At the PBEsol on HSE06 geometries level, antisite N on the Si sublattice (N_Si) in β-Si3N4 (charge 0, spin 1/2, about C1 symmetry, nucleus: Si with 4 N at 1.71 to 1.83 Å, 3.0 Å from the atom with the most spin) shows an integrated spin magnetization in the atom's Voronoi volume of 0.009 electrons. At the r2SCAN on HSE06 geometries level, a Ti interstitial defect (Ti_i) in 4H-SiC (4H polytype, charge +1, spin 3/2, about C3v symmetry, nucleus: Ti with 6 C at 2.12 to 2.34 Å and 6 Si at 2.22 to 2.47 Å, part of the defect and with the most spin) shows an integrated spin magnetization in the atom's Voronoi volume of 1.482 electrons. According to r2SCAN on HSE06 geometries, the O-O pair (O_i–O_i) in m-HfO2 (charge +1, spin 1/2, about C1 symmetry, nucleus: Hf with 8 O at 2.04 to 2.82 Å, 2.82 Å from the atom with the most spin) has an integrated spin magnetization in the atom's Voronoi volume of 0.000 electrons. According to r2SCAN on HSE06 geometries, the N-Au pair (N_Si–Au_Si) in diamond cubic Si (#227) (charge 0, spin 1, about C3v symmetry, nucleus: Si with 4 Si at 2.35 to 2.36 Å, 5.92 Å from the atom with the most spin, mean of 6 alike) (remark: the ground state is unsure) has an integrated spin magnetization in the atom's Voronoi volume of 0.035 electrons. At the PBEsol on HSE06 geometries level, the P-P pair (P_Si–P_Si) in alpha-quartz SiO2 (charge +1, spin 1/2, about C1 symmetry, nucleus: P with 4 O at 1.50 to 1.55 Å, part of the defect, 3.19 Å from the atom with the most spin) (remark: this charge is never the stable one) shows an integrated spin magnetization in the atom's Voronoi volume of 0.015 electrons.